{"compound": "gas-phase dissociative electron attachment e⁻ + SiMe3(iPr) → SiMe2(iPr)⁻ + CH3", "method": "ωB97M-V//ωB97X-D3(BJ)", "remark": "not checked against measurements", "thermodynamic threshold energy at 0 K [eV]": 2.98}
{"compound": "formation of the OH⁺ fragment ion via e⁻ + Co(OH) → Co + OH⁺ + 2e⁻ in the gas phase", "method": "PBE0-D3(BJ)//ωB97X-D3(BJ)", "remark": "not checked against measurements", "thermodynamic threshold energy at 0 K [eV]": 16.41}
{"compound": "the gas-phase dissociative ionization e⁻ + Ti(OMe)3 → Ti(OMe)2⁺ + OCH3 + 2 e⁻", "method": "r²SCAN-D4//ωB97X-D3(BJ)", "remark": "not checked against measurements", "thermodynamic threshold energy at 0 K [eV]": 10.89}
{"compound": "the gas-phase dissociative ionization e⁻ + MoMeCl → MoCl⁺ + CH3 + 2 e⁻", "method": "CCSD(T)//ωB97X-D3(BJ)", "remark": "not checked against measurements", "thermodynamic threshold energy at 0 K [eV]": 10.45}
{"compound": "gas-phase ion-pair formation e⁻ + n-Si4H10 → Si2H5⁺ + Si2H5⁻ + e⁻", "system": "parent molecule: tetrasilane", "method": "B2GP-PLYP-D3(BJ)//ωB97X-D3(BJ)", "remark": "not checked against measurements", "thermodynamic threshold energy at 0 K [eV]": 8.99}
{"compound": "dissociative (e,2e) reaction of gas-phase TiCl₃Br leading to neutral TiCl₂Br and the Cl⁺ ion", "method": "r²SCAN-D4//ωB97X-D3(BJ)", "remark": "not checked against measurements", "thermodynamic threshold energy at 0 K [eV]": 17.19}
{"compound": "reaction AsFCl(g) + e⁻ → AsF⁺(g) + Cl(g) + 2e⁻", "method": "PBE0-D3(BJ)//ωB97X-D3(BJ)", "remark": "not checked against measurements", "thermodynamic threshold energy at 0 K [eV]": 12.75}
{"compound": "dissociative (e,2e) reaction of gas-phase NbO₂(OH) leading to neutral NbO(OH) and the O⁺ ion", "method": "CCSD(T)//ωB97X-D3(BJ)", "remark": "not checked against measurements; a large triples correction", "thermodynamic threshold energy at 0 K [eV]": 20.39}